Simulation summary

Hf4Ni3Ir (Pmm2)
functional: r2SCAN
enthalpy of formation: -0.63 eV per atom

Pt2TiIn (Pmmn)
functional: r2SCAN
ρλ figure of merit along the worst transport axis: 19.5 ×10⁻¹⁶ Ω m²